DFT results

RhSc3S6 [R-3] by r2SCAN → density 3.609 g/cc, ⟨dNN⟩ 2.456 Å, a-axis length 6.383 Å, unit cell dimension c 16.83 Å, average distance from Sc to its 6 nearest neighbors 2.575 Å
CdGa4Bi4Te [R3m], biaxial ε∥ = +1.5%, (11-20) plane by PET-OMat-S+D3(BJ) (machine-learned potential) → frequency of the lowest Γ-point optical mode (negative values denote imaginary frequencies) 20.12 cm⁻¹
ordered CrAl0.5Ga0.5S3 [Cm] by r2SCAN+rVV10 → hole eff. mass (directional harmonic avg.) 2.678 m₀, maximum zone-centre phonon frequency ω_max of the modelled cell 505.4 cm⁻¹, max. atomic spin moment ms 2.893 Bohr magnetons, enthalpy of mixing ΔH_mix from the Cmc21 end members CrAlS3 and CrGaS3 -0.035 meV/atom
CaSnS2 [P4/mmm] by SevenNet-0 (machine-learned potential) → mean atomic volume 25 A^3/atom
Bi6WO12 [R-3], +3% shear, axes [1-100] and [11-20] by PBEsol → theoretical band gap 2.1 eV
ordered Cs0.5RbK0.5S [P-4m2] by PBEsol (remark: without LO-TO splitting) → highest optical phonon frequency at Γ 180 cm⁻¹
Ca2La4In2SO [I4/mmm] by r2SCAN → enthalpy of formation -1.3 eV atom⁻¹
CaAuLi [Imm2] by HSE06 → mean density of states in a window of roughly ±0.2 eV centred on EF 0.391 states/eV per atom
Ag2CdSiTe4 [I-42m] by PBEsol → enthalpy of formation -0.1 eV atom⁻¹
Ti2Au3 [C2/m] by r2SCAN (remark: without LO-TO splitting) → highest optical phonon frequency at Γ 230 cm⁻¹
hcp gold by WC (remark: doubtful: it includes the strain energy of another functional's geometry) → energy relative to fcc 3.26 meV/atom
Sc4S [R-3m] by PBEsol (remark: without LO-TO splitting) → highest optical phonon frequency at Γ 361 cm⁻¹
AcZn2PAs2N2 [Fmm2] by rSCAN (remark: doubtful: it includes the strain energy of another functional's geometry) → enthalpy of formation -0.5 eV atom⁻¹
eta-Ti3N2 [R-3m], at 5 GPa by r2SCAN → a-axis length 2.975 Å, unit cell dimension c 21.35 Å, density 5.225 g/cc, ⟨dNN⟩ 2.079 Å, shortest bond length from N to its first coordination sphere 2.070 Å, longest center-to-vertex distance in the N coordination polyhedron 2.113 Å
CaMgCu [I4mm] by HSE06 → frequency of the lowest Γ-point optical mode (negative values denote imaginary frequencies) 124.5 cm⁻¹
CaAgZn2 [R-3m] by WC → theoretical band gap 0.0 eV
BaFeAsO6 [P312] by PBEsol (remark: not the ground state) → frequency of the lowest Γ-point optical mode (negative values denote imaginary frequencies) 94.24 cm⁻¹
Ba2SrTeS2 [Cm] by PBEsol → hole eff. mass (directional harmonic avg.) 0.472 m₀, GH 23.19 GPa, Hill Young's modulus EH 58.43 GPa, maximum zone-centre phonon frequency ω_max of the modelled cell 215.6 cm⁻¹, enthalpy of mixing ΔH_mix from the P-3m1 end members Ba2SrS3 and Ba2SrTe3 49.97 meV/atom, polycrystalline Poisson's ratio ν (Hill average) 0.260
ordered Cd0.25Zn0.75WO4 [P2], biaxial ε∥ = +1%, (100) plane by r2SCAN → relative change in the (100) interplanar spacing -0.828 %
AlB2PAs2 [Imm2], at p = 10 GPa by HSE06 → theoretical minimum vertical band gap 1.898 eV
CdHg4S4Se [R3m] by Stillinger-Weber (force field) → elastic stiffness coefficient c44 23.05 GPa, polycrystalline Poisson's ratio ν (Hill average) 0.325, polycrystalline P-wave velocity 3.686 km s⁻¹, polycrystalline shear wave velocity 1.878 km s⁻¹, Debye temperature ΘD from the average sound velocity 212.6 K
TiNb2Fe2Pd [I4mm] by PBEsol → mean atomic volume 14 A^3/atom
Pd5AuIn2 [I4/mmm] by PBEsol → theoretical band gap 0.0 eV
ZrRhPdPt [Pmmm] by BEEF-vdW → polycrystalline shear wave velocity 2.699 km s⁻¹, Debye temperature ΘD from the average sound velocity 353.3 K
RbRhTe2 [R3m] by PET-MAD-S 1.6+D3(BJ) (machine-learned potential) → mean atomic volume 29 A^3/atom
Co3CuAl4 [P4/mmm] by r2SCAN (remark: without LO-TO splitting) → highest optical phonon frequency at Γ 418 cm⁻¹
NiAlGe [F-43m], uniaxial [110] strain of +0.8% by r2SCAN+SOC → mean atomic volume 15 A^3/atom
Sc4SnO8 [C2/m], at the lattice parameters of Sc4GeO8 by r2SCAN (remark: without LO-TO splitting) → highest optical phonon frequency at Γ 752 cm⁻¹
HgCu2Bi [Pmmn] by HSE06 → mean atomic volume 20 A^3/atom
Co3CuAl2 [P4mm], -3% biaxial strain in the (001) plane by PBEsol → a-axis length 2.707 Å, unit cell dimension c 9.173 Å, density 7.268 g/cc, ⟨dNN⟩ 2.415 Å, shortest bond length from Cu to its first coordination sphere 2.459 Å, longest center-to-vertex distance in the Cu coordination polyhedron 3.174 Å
CdZn5S4Se2 [P3m1], at p = 1 GPa by Stillinger-Weber (force field) → mean atomic volume 21 A^3/atom
SnSi4C5 [I-4] by PBEsol → zero-frequency electronic refractive index (directional average) 2.791, optical birefringence (extraordinary minus ordinary) 0.014